| Formula | Symmetry | Functional | Remark | Formation enthalpy [eV/atom] | expt. |
|---|---|---|---|---|---|
| Cu3Si | Pm-3m | GGA-PBEsol | - | -0.10 | Cu3Si (phase not stated): formation enthalpy -13.6 kJ/mol, or -0.0352 eV/atom |
| hexagonal B6MgSc2 | P6/mmm | AM05 | doubtful: it includes the strain energy of another functional's geometry | -0.62 | - |